Calculated properties

rSCAN predicts that elpasolite Rb2NaCoF6 has a maximum spin magnetic moment on a single atom of 3.207 Bohr magnetons.
DFT-PBEsol gives the (010) In2AlP3 surface (Imm2) (d_slab = 12.2 Å) an E_vac − E_CBM of 4.1 eV.
DFT (r2SCAN) predicts that the (11-20) NiCoO2 surface (R-3m) (d_slab = 7.0 Å) has a work function of 4.5 eV.
r²SCAN+rVV10 predicts that Ba3Al2Si2 (Immm) has an electronic density of states near the Fermi level (within about 0.2 eV) of 0.443 states/eV per atom.
Experimentally, bulk AlN (adamantine, P63mc) has a band gap of 6.2 eV (300 K). BLYP predicts that the (110) aluminium nitride surface (Fm-3m) (d_slab = 10.0 Å) has a computed band gap Eg of 1.2 eV.
DFT (r2SCAN) predicts that a Ga substitutional on Si (site 1 of 4) in Si6C5Ge (Pmm2) (sublattice concentration 1/24) has a unit-cell parameter a of 3.141 Å, a b-axis length of 9.790 Å, a lattice constant c of 4.579 Å, an average nearest-neighbor distance at the 4-coordinate dopant site of 2.049 Å and a ΔV_atom/V_atom of 0.936 %.
DFT (r2SCAN) gives the (11-20) alpha-germanium(II) telluride surface (R3m) (d_slab = 12.7 Å) a valence band maximum below the vacuum level of 4.9 eV.
PBE+D3(BJ) predicts that HgSnSe3 (P3m1) has a formation enthalpy of -0.2 eV per atom.
DFT-PBE gives the (001) surface of Ni2Ge (Pnma) (10.9 Å film) a mean nearest-neighbor separation of 2.393 Å, a distance between the top and bottom atomic planes of the slab of 9.651 Å and a min. internuclear distance of 2.257 Å.
r²SCAN+rVV10 predicts that an isolated sheet of 6H-cadmium diiodide (P-3m1) (layer number N = 1) has an E_vac − E_CBM of 3.8 eV.
DFT-PBE predicts that the (110) MnZnPd2 surface (Pmmm) (d_slab = 9.0 Å) has a surface energy per unit area of 1.2 J/m2.
DFT (r2SCAN) predicts that AlIn3Sb3N (R3m) has a formation enthalpy of -0.1 eV per atom.